Task: estimate the revTPSS result for the Zr_Hf defect (site 5 of 5) in Ti2Hf5C3N4 [#160] (x_Zr = 20%).
Answer: N(E) within ~0.4 eV of E_F 0.275 states/eV per atom

Q: What does HISS give for Ni substituting for Fe in ScCoFeGe2 [I-4m2] (1 in 5)?
A: The N(E) within ~0.4 eV of E_F is 0.261 states/eV per atom.

Task: estimate the PBEsol result for CuNi2Hf [#139].
Answer: N(E) within ~0.4 eV of E_F 0.401 states/eV per atom

Q: What does r2SCAN+rVV10 give for Ga3Al5Co6 [#6]?
A: The N(E) within ~0.4 eV of E_F is 0.667 states/eV per atom.

Q: What does MS-B86bl give for a neutral Sn-on-Ag antisite in AgAuSn [F-43m] (24-atom cell)?
A: The N(E) within ~0.4 eV of E_F is 0.358 states/eV per atom.

Task: estimate the r2SCAN+SOC result for the Ru_Pb defect in PbO2 [#62] (on 1 of 8 sublattice sites).
Answer: N(E) within ~0.4 eV of E_F 0.174 states/eV per atom

Q: What does r2SCAN+rVV10 give for SnZnAgZr [#47]?
A: The N(E) within ~0.4 eV of E_F is 0.333 states/eV per atom.

Task: estimate the HISS result for the La_Sc[0] defect in ZrScLa2As4 [#10] (periodic cell with 32 atoms).
Answer: N(E) within ~0.4 eV of E_F 0.220 states/eV per atom

Task: estimate the v2-sregTM result for a neutral C interstitial in Ti2PdIn [P4/mmm] (32-atom cell) (remark: doubtful: the average over energy may be far from the value at the Fermi level itself, and can even change the other way).
Answer: N(E) within ~0.4 eV of E_F 1.096 states/eV per atom

Q: What does r2SCAN give for the v_Pt[0] defect (8-fold site) in Zn2CuPt2Ti2Mg [#115] (periodic cell with 32 atoms)?
A: The N(E) within ~0.4 eV of E_F is 0.551 states/eV per atom.

Task: estimate the BEEF-vdW result for Co2TiSc [#123].
Answer: N(E) within ~0.4 eV of E_F 0.733 states/eV per atom, spin polarization P close to the Fermi level 17.66 % and maximum site-projected spin moment 0.744 Bohr magnetons

Task: estimate the PBEsol result for the Pt_Ni defect (13-fold site) in Ni6Ge2Si [#189] (on 1 of 18 sublattice sites).
Answer: N(E) within ~0.4 eV of E_F 0.354 states/eV per atom

Task: estimate the r2SCAN result for Hf substituting for Ti in TiIrSi [Pnma] (25% Hf).
Answer: N(E) within ~0.4 eV of E_F 0.572 states/eV per atom

Q: What does PBEsol+U give for the v_Se[0] defect in NpOSe [#129] (periodic cell with 24 atoms) (remark: doubtful)?
A: The N(E) within ~0.4 eV of E_F is 0.236 states/eV per atom and the spin polarization P close to the Fermi level is 90.92 %.

Q: What does WC give for the Ti_Zr defect (next to 12 Al, 3 Y and 1 Zr) in Al8Zr3Y [#156] (x_Ti = 16.7%)?
A: The N(E) within ~0.4 eV of E_F is 0.450 states/eV per atom.

Q: What does MS1 give for FeGe2 [I4/mcm]?
A: The N(E) within ~0.4 eV of E_F is 0.374 states/eV per atom, the spin polarization P close to the Fermi level is 4.21 % and the maximum site-projected spin moment is 1.492 Bohr magnetons.
Experimentally, FeGe2 (I4/mcm) has an ordered moment of 1 μB (for Fe, 4.2 K, approximate).